First-principles data

1. Heusler Ni2TaAl(211) surface, NSP calculation: DFT (r2SCAN) work function 4.23 eV
2. orthorhombic La4NiN2(023) surface (space group Cmcm, #63): DFT (r2SCAN) work function 2.64 eV
3. orthorhombic SrCa2Cu2ZnSi3(112) surface (space group Cmcm, #63): DFT (LDA) work function 3.41 eV
4. cubic Mg2PtGa(100) surface (space group Fm-3m, #225): DFT (r2SCAN) work function 3.46 eV